Calculated properties

Formula & Space group & Case & Theory & Remark & Result \\
\hline
Zr(CH3CH(CH2)CH3)F3* → ZrF3* + CH3CH(CH2)CH3* on the Al-terminated D0_23-ZrAl3(110) surface & - & - & r²SCAN+rVV10//rev-vdW-DF2 & the same calculation in rev-vdW-DF2 missed its lab check & activation energy from the adsorbed reactant 1.29 eV \\
thermal atomic layer deposition of NiAl on the aluminum-terminated (100) surface of NiAl from Ni(N,N'-diisopropylacetamidinate)2 followed by AlH(CH3)2 & - & doses: 10 Pa for 2 s then 100 Pa for 10 s, with 5 s purges, iPr-amd: N,N'-diisopropylacetamidinate & a mean-field microkinetic model on RPBE//rev-vdW-DF2 (worse than guessing on published processes) & this model missed its lab check; the model has no sink for the precursor's carbon, so any that stays limits growth; no growth of NiAl; that may be false, as this functional puts deposition too far uphill; not yet steady & net GPC (Al, 100 °C) 0.12 atoms/nm²; net GPC (Ni, 100 °C) 0.00 atoms/nm² \\
α-cristobalite SiO2(101) surface with 4.9 single silanol groups per nm² & - & gain peak (mostly the antisymmetric C-H stretch of CH3 bonded to C) in the infrared difference spectrum (after less before, reacting groups only, field normal to the surface, 20 cm-1 line width) of the step O-H* + SiMe3(NEt2) → O-SiMe2(NEt2)* + CH4, 1.6 nm² cell & r²SCAN+rVV10 & not checked against measurements; the product may have lower forms & increase in infrared intensity per cell (equivalent single line of the same height) 25 km/mol \\
boron phosphide & F-43m & in tension along [110], other stresses relaxed & DFT-r2SCAN & - & relative change in volume ΔV/V_0 under 15% tensile strain 11.2 %; relative change in volume ΔV/V_0 under 17.5% tensile strain 12.8 %; relative change in volume ΔV/V_0 under 20% tensile strain 14.2 % \\
amorphous gallium-zinc oxide (2:1 Ga:Zn) & - & O atom (bonded to 3 Ga; 3.45 Å from the defect) at an O vacancy (charge +2; the missing O was bonded to 2 Ga and 1 Zn; nearest metals Ga at 1.8 Å, Zn at 2.3 Å, Ga at 2.4 Å, Ga at 3.1 Å and Ga at 3.1 Å) & HSE06 on r²SCAN geometries & such values missed their lab check; a learned potential made the glass & oxygen-17 quadrupolar coupling C_Q 5.75 MHz \\
isolated Fe adatom at the A-type step (square microfacet) of Co(0001) & - & - & RPBE & the same calculation in r2SCAN+rVV10 missed its lab check on barriers & hop barrier on the terrace at the top of the step 0.113 eV; hop barrier for an adatom attached at the step's foot, moving along the step 0.265 eV; step-descent barrier by hopping, from the upper step edge 0.688 eV; additional step-edge barrier for hopping down, taken as descent saddle energy minus terrace saddle energy 0.741 eV; activation energy for step descent via the exchange mechanism, starting at the upper edge 0.401 eV; excess energy of the exchange-descent transition state over the terrace-diffusion transition state 0.455 eV \\
O dangling bond (backed by one Si) with F in place of the O near the interface of amorphous SiO2 on monolayer MoS2 & - & 1.5 Å into the amorphous SiO2 from interface 1 & HSE06+D3(BJ) & one site in one model; not checked against measurements & passivation reaction energy (negative if exothermic) exchanging atoms with F2 molecules and O2 molecules (Fermi level at mid-gap of monolayer MoS2) -2.65 eV \\
amorphous phase of In-Ga-Zn-O with 2:1:3 cation stoichiometry & - & Zn atom (bonded to 4 O and 1 H; to 4 O without the defect; 1.92 Å from the defect) at interstitial H (charge -1; as H on metal; nearest metals Zn at 1.5 Å, Zn at 1.8 Å, Zn at 1.9 Å, Zn at 2.9 Å and Zn at 3.4 Å) & LAK on r²SCAN geometries & such values missed their lab check; a learned potential made the glass; usually not the lowest form at this charge; includes a lasting rearrangement of the glass & ⁶⁷Zn quadrupolar coupling constant C_Q 17.1 MHz \\
the gas-phase ligand exchange GaF3 + SiCl(CH3)3 → GaClF2 + SiF(CH3)3 & - & - & r²SCAN-D4//ωB97X-D3(BJ) & not checked against measurements & activation enthalpy ΔH‡ at 298 K for the singlet pathway from isolated reactants -38.5 kJ/mol \\
[Fe(C3H4N2)(H2O)5]^2+ + C3H4N2 <=> [Fe(C3H4N2)2(H2O)4]^2+ + H2O (aqueous) & - & ligand, in any protonation state: pyrazole & ωB97M-V/C-PCM//B3LYP-D4 with no outer waters & the same calculation in ωB97M-V/SMD missed its lab check & lg K for complex formation at 25 °C 0.2 \\
amorphous LaAlO3 network & - & one He atom & transition-state theory on r²SCAN on r²SCAN+rVV10 geometries & not checked against measurements; a learned potential made the glass; uncertain by an order of magnitude or more; a real film may be far more permeable; in some cells the top is approximate, as no saddle converged & 5-cell median of log₁₀ permeability at 25 °C in the dilute limit, with permeability in mol·m/(m²·s·Pa) -35.2; 5-cell median of log₁₀ permeability at 200 °C in the dilute limit, with permeability in mol·m/(m²·s·Pa) -27.2; 5-cell median of log₁₀ permeability at 400 °C in the dilute limit, with permeability in mol·m/(m²·s·Pa) -23.1 \\
amorphous phase of In-Ga-Zn-O with 2:1:1 cation stoichiometry & - & O atom (bonded to 2 In and 2 Zn; 3.66 Å from the defect) at two interstitial H from a split H2 (charge 0; as one H on metal and a hydroxyl; the metals nearest to either H are In at 1.7 Å, Zn at 2.5 Å, Ga at 2.6 Å, In at 2.6 Å and Ga at 3.0 Å) & LAK on r²SCAN geometries & such values missed their lab check; a learned potential made the glass; the structure isn't a minimum in HSE06 & oxygen-17 quadrupolar coupling C_Q -4.58 MHz \\
amorphous SiOCN with 11% H (modelled as Si40O40N18C10H14) & - & reaction Si-N + HBr → Si-Br + H-N of one molecule with one Si-N bond, at one 1.74 Å bond picked as typical, with the attacked Si bonded to 3 O and 1 N, and the leaving N to 1 H and 2 Si at angles of 107° and 139° to the bond & rev-vdW-DF2 on r²SCAN+rVV10 geometries & barely checked against measurements; the glass is a bond-switching model; probably about 0.2 eV too low, to judge by coupled cluster on molecules; the attacked bond doesn't fully break & energy of the transition state with respect to the separated reactants (free molecule and glass) 1.77 eV; reaction barrier measured from the molecule's most stable state beside the bond 2.21 eV \\
[Ru(OH)4(H2O)2](aq) + C2H2O4 ⇌ [RuO(C2O4)(H2O)3](aq) + 2 H2O & - & ligand, in any protonation state: oxalate & ωB97M-V/SMD//B3LYP-D4 with no outer waters & not checked against measurements, and ωB97M-V/SMD's mean absolute error on binding constants is 9.3 log units & decimal logarithm of the equilibrium constant K at 25 °C 15.1; Δ_rG⦵(25 °C) -86.1 kJ/mol \\
clean Pd(111) & - & C atom (bonded to 3 H and C) of intact adsorbed EtOH, coverage 0.95 per nm² & r²SCAN on r²SCAN+rVV10 geometries & - & Bader atomic charge q(C) in the electronic ground state -0.01 e; Bader charge of C with the core hole (hole charge included) -1.12 e; gain in QTAIM electron population of the adsorbate due to the core hole (exaggerates the charge transfer) 0.30 \\
Nb(CH3O)4Cl···Al(CH3O)Cl2 product complex formed by gas-phase ligand exchange between Nb(CH3O)5 and AlCl3 & - & singlet & ωB97X-D3(BJ) & - & molar entropy at 298 K and 1 bar referenced to the isolated reactants -209.8 J/(mol K); r(O–Al) for the extra bond linking the two reactants 1.79 Å; Mayer bond order of the extra oxygen–aluminum bond connecting the two reactant fragments 0.74; Hirshfeld charge of the first reactant fragment 0.32 e \\
2H-MoSe2:Cl (P63/mmc, [Cl] = 3.2×10²⁰ cm⁻³, 1% of Se sites) & - & bulk layered crystal, periodic array of neutral dopants, at the undoped r2SCAN+rVV10 lattice, site symmetry 3m, no spin-orbit coupling & LAK on r²SCAN+rVV10 geometries & not checked against measurements; another form is close in energy, and other methods may prefer it; its carriers are neither clearly free nor bound & total moment μ_tot per dopant 0.84 μ_B; local magnetization on Cl 0.02 μ_B; moment carried by the atoms neighbouring chlorine 0.82 μ_B \\
Co(CO)3(NO) adsorbed on Co/Si-terminated CoSi(100) precovered with 13.7 Si per nm² & - & 1.17 nm² cell & r²SCAN+rVV10//rev-vdW-DF2 & the same calculation in rev-vdW-DF2 missed its lab check on clean surfaces; an adsorbed state may be short-lived; a pose with a barely broken bond is lower; it may split as it lands; the clean surface was searched harder than the layer; the slab's lower magnetic state isn't used & change in E_ads with respect to the pristine surface (positive = less strongly bound) 0.28 eV \\
F adsorbed on clean Si(100)-p(2×2) with tilted dimers, 13.5 atoms/nm² & - & 1.18 nm² cell & RPBE//r²SCAN+rVV10 & a rebuilt layer, which a real surface needn't reach; r2SCAN+rVV10 missed its lab check on level shifts & change in vacuum level on surface modification, aligned to the potential in the slab interior 1.06 eV \\
an adlayer of NO on Al-terminated Ni2Al3(10-11) & - & 1.21 nm² cell & rev-vdW-DF2 & not checked against measurements & average E_ads at 0.8 adsorbates/nm², negative for exothermic adsorption -4.19 eV; average E_ads at 4.1 adsorbates/nm², negative for exothermic adsorption -4.11 eV; average E_ads at 9.1 adsorbates/nm², negative for exothermic adsorption -3.66 eV \\
the reaction Ir(MeCp)(cod)* + O* → Ir(cyclo[CCH2CH2CHCHCH2CH2CH])(MeCp)* + OH* on Ir(111) precovered with 7.4 O per nm² & - & 1.61 nm² cell, cod: 1,5-cyclooctadiene & RPBE//rev-vdW-DF2 & includes a transfer of charge that depends on the cell, and is probably overstated & activation energy relative to the separately adsorbed reactants 1.18 eV \\
the reaction HCHO* → HCO* + H* on Ru(0001) precovered with 5.9 C2H5 per nm² & - & 1.02 nm² cell & harmonic transition-state theory on optB88-vdW//rev-vdW-DF2 & the same calculation in rev-vdW-DF2 missed its lab check on clean surfaces' barriers; the layer rearranges into a higher form than its reference, and a lower one may exist; an adsorbed state may be short-lived & log10 of the reverse rate coefficient in s⁻¹ per surface site at 300 °C, for unit coverages of the reacting species 9.0 \\
clean W(110) & - & C atom (bonded to 2 H and 2 C, and to W of the surface) of intact adsorbed butanal, coverage 0.88 per nm² & r²SCAN+rVV10 & - & shortest C-H bond distance 1.09 Å; max. C-H bond distance 1.16 Å; min. C-C bond distance 1.51 Å; longest C–C bond length 1.53 Å; C(adsorbate)-W(surface) bond distance 2.60 Å; height along the surface normal, measured from the adsorbate-free slab's topmost heavy atom 2.6 Å \\
4H-SiC(0001) passivated with one OH group per surface silicon & - & band of the bend of OH bonded to Si (the lower in wavenumber of 2 such; 10 modes per cell) at the reacting site before the step O-H* + HfCl4 → O-HfCl3* + HCl, 1.0 nm² cell & r²SCAN+rVV10 & an idealized termination & harmonic band position averaged over modes with intensities as weights 998 cm^-1; harmonic wavenumber after deuteration (H → D) 754 cm^-1 \\
the reaction Ni(CH2CHCH2)(Cp)* → Ni(CH2CCH2)(Cp)* + H* on Si-terminated NiSi2(111) precovered with 5.2 I per nm² & - & 1.15 nm² cell & harmonic transition-state theory on RPBE//rev-vdW-DF2 & any barrier to entering the layer is left out; may be too fast, as any rise to the separated fragments isn't counted & log10(s_r) at 300 °C, with s_r the reactive sticking coefficient without blocking by the layer -19.9 \\
all-amorphous HfO2-on-SiO2 stack & - & Si atom (bonded to 1 H at 1.49 Å and 3 O at 1.60 to 1.63 Å; bonded to the added H; 1.3 Å into the amorphous SiO2 from the interface) at an O vacancy with added H (charge +1; at the interface) in a stack & PBEsol ΔSCF on HSE06 geometries & atoms' shifts narrowly missed their lab check; one small model of the interface; the frozen core made Si's shifts 12% too large in test molecules & Si 2p binding energy shift relative to the average inside the defect-free amorphous SiO2 0.26 eV; initial-state term of the Si 2p XPS chemical shift, measured from the mean peak position within the amorphous SiO2 layer of the model without the defect 0.61 eV; final-state contribution to the Si 2p core-level shift relative to the mean line inside defect-free amorphous SiO2 -0.35 eV \\
sapphire (aluminum oxide) & - & Mo substitutional on Al, charge -1, spin 1, about C3 symmetry, nucleus: O with 3 Al at 1.80 to 2.00 Å and 1 Mo at 2.12 Å, 2.12 Å from the atom with the most spin, mean of 3 alike & DD-PBE0 on HSE06 geometries & - & a_iso(¹⁷O) 1.20 MHz; ¹⁷O anisotropic HFCC A_aniso (A∥ = A_iso + 2A_aniso) -1.68 MHz; oxygen-17 quadrupole coupling constant (QCC) 2.45 MHz; Voronoi spin population of the atom 0.046 electrons \\
the reaction Ta(NH2)Cp(CO)2* → TaCp(NH)(CO)2* + H* on N-terminated ε-TaN(10-11) & - & - & rev-vdW-DF2 & - & N-H separation at the saddle point for the dissociating bond 1.21 Å; magnitude of the imaginary frequency at the transition state in the rigid-slab approximation 578 cm^-1; Q_ads^TS (Bader, net) -2.36 e; ZPVE correction to the forward barrier height -0.16 eV \\
Ge(110) with a full H monolayer, one per outermost Ge, plus 4.4 adsorbed O per nm² & - & removal of one surface atom as GeO(g), 1.36 nm² cell & r²SCAN+rVV10 & not checked against measurements; an upper bound & lowest removal energy found among the sites, with any ligands supplied by the surface 3.95 eV \\
amorphous HfO2 bearing 6.7 OH groups per square nanometer & - & surface Hf atom (bonded to 6 O, and to N of the adsorbate; 1.5 Å below the adsorbate-free surface's top heavy atom) beside the adsorbed product of the step O-H* + Ta(NMe2)5 → O-Ta(NMe2)4* + HNMe2, coverage 0.84 per nm² & HSE06 ΔSCF on r²SCAN+rVV10 geometries & its lab check passed, but had no case like this; one small patch, and a learned potential made the glass; the product may have lower forms; less sure for a transition metal in a compound & Hf 4f7/2 binding energy shift relative to the substrate peak 0.56 eV \\
reactant complex (RC) for the ligand-exchange reaction SiBr4 + AlI3 → SiBr3I + AlBrI2 in the gas phase & - & singlet & ωB97X-D3(BJ) & - & molar entropy at 298 K and 1 bar referenced to the isolated reactants -157.6 J/(mol K); Hirshfeld charge of the first reactant fragment 0.25 e \\
gaseous AlCpMe2 & - & name: (cyclopentadienyl)dimethylaluminium & binary-encounter-Bethe (BEB) theory on Hartree-Fock orbitals with an ωB97M-V threshold & this method missed its lab check & maximum total electron-impact ionization cross section 19.7 Å² \\